formula, space group, method, result
orthorhombic RuOs, Pmma, r2SCAN, net magnetization 0.00 Bohr magnetons per atom
BiAuO2, P21/m, r2SCAN, density 10.37 g/cc; atomisation energy per atom 3.66 eV/atom